r²SCAN+rVV10 predicts that an isolated Rh atom adsorbed on the clean α-Al2O3(0001) surface has a nearest-neighbour distance to O at the saddle point for the most facile hop of 2.20 Å, a Δz from the clean surface's topmost atom, at the saddle point of the hop with the lowest activation energy of 1.85 Å, a Bader partial charge at the lowest-barrier hop's transition state of -0.03 e and an absolute Hirshfeld spin moment of the adatom at the saddle point of the easiest hop of 1.11 μB.
r²SCAN+rVV10 predicts that a single Cu adatom on Ru(0001) with a quarter monolayer of O (remark: the slab's magnetism may be an artefact; the added element's arrangement is assumed) has a nearest-neighbour distance to O at the saddle point for the most facile hop of 2.25 Å, a Δz from the clean surface's topmost atom, at the saddle point of the hop with the lowest activation energy of 0.83 Å, a Bader partial charge at the lowest-barrier hop's transition state of 0.27 e and an absolute Hirshfeld spin moment of the adatom at the saddle point of the easiest hop of 0.00 μB.
r²SCAN+rVV10 gives a single Ir adatom on TiN(111), with a full layer of O in the places of the next N (remark: the adatom is metastable, as it's lower once it enters or rearranges the surface; an idealized termination) a shortest adatom–O bond length at the global-minimum site of 1.94 Å, an adsorption height at the most stable site, measured from the clean surface's topmost atom of 0.78 Å, a Bader partial charge at the energetically preferred site of 0.10 e and a size of the adatom's Hirshfeld spin moment at its lowest-energy binding site of 0.00 μB.
r²SCAN+rVV10 gives a Cu monomer on bare MgO(100) a shortest adatom–O bond length at the global-minimum site of 1.91 Å, an adsorption height at the most stable site, measured from the clean surface's topmost atom of 1.96 Å, a Bader partial charge at the energetically preferred site of -0.15 e and a size of the adatom's Hirshfeld spin moment at its lowest-energy binding site of 0.77 μB.